{"compound": "PbSnS2", "space_group": "Pmc21, No. 26", "method": "HSE06", "computed band gap [eV]": 1.18, "experiment": "PbSnS2 (Pnma): optical gap = 1.05 eV"}
{"compound": "CrVON", "space_group": "Pmm2, No. 25", "method": "HSE06", "computed band gap [eV]": 0.30}